Simulation summary

Compound  Theory  Pt-N bond length in the first product (bond formed by the reaction) [Å]  Mayer bond index for the Pt-N bond formed in the first product  Hirshfeld charge of Pt in the first product [e]  H-Cl distance (new bond, second product) [Å]  Mayer bond order of the second product's new hydrogen–chlorine bond
protolytic cleavage of a ligand from PtCl2(CO)2 by (CH3)2NNH2 yielding Pt(CH3N(CH3)NH)Cl(CO)2 and HCl in the gas phase  ωB97X-D3(BJ)  1.97  0.83  0.34  1.28  0.99